Mg$_2$CdTe$_3$ [Cc] was studied in r2SCAN meta-GGA, where its mean electronic relative permittivity equals 5.641 and its long-wavelength refractive index (mean over directions) equals 2.375.
Within DFT (PBEsol), Al3PAsSb [Cm] (remark: doubtful) is found to have a mean electronic relative permittivity of 10.19, a mean lattice thermal conductivity at 300 K of 28.37 W/(m K), a mean lattice thermal conductivity at 300 K with a single isotope of each element of 28.77 W/(m K) and a long-wavelength refractive index (mean over directions) of 3.192.
As measured, unstrained AgAlSe2 (chalcopyrite, I-42d) has a refractive index of 2.47. chalcopyrite AgAlSe$_2$ (+1% uniaxial strain along [100]) was studied in DFT (PBEsol) (remark: doubtful), where its mean electronic relative permittivity equals 7.385 and its long-wavelength refractive index (mean over directions) equals 2.717.
Within DFT (PBEsol), Li$_2$CdSiS$_2$Te$_2$ [Fmm2] (remark: doubtful) is found to have a mean electronic relative permittivity of 6.329 and a long-wavelength refractive index (mean over directions) of 2.516.
BaPBiO$_6$ [P312] (on the lattice of BaVBiO6) was studied in r2SCAN+D3(BJ)-ATM (remark: doubtful), where its mean electronic relative permittivity equals 4.478 and its long-wavelength refractive index (mean over directions) equals 2.116.
Within r2SCAN meta-GGA, CsBe$_4$P$_3$ [P4/mmm] (+1% uniaxial strain along [100]) (remark: doubtful) is found to have a mean electronic relative permittivity of 7.347 and a long-wavelength refractive index (mean over directions) of 2.711.
Ag$_2$LaYSe$_4$ [P2/m] was studied in r2SCAN meta-GGA, where its mean electronic relative permittivity equals 7.824 and its long-wavelength refractive index (mean over directions) equals 2.797.
Within DFT (PBEsol), ordered Cs$_{0.5}$K$_{0.5}$Cl$_{0.5}$I$_{0.5}$ [R3m] is found to have a mean electronic relative permittivity of 2.753, a long-wavelength refractive index (mean over directions) of 1.659 and a birefringence (extraordinary less ordinary index) of 0.000.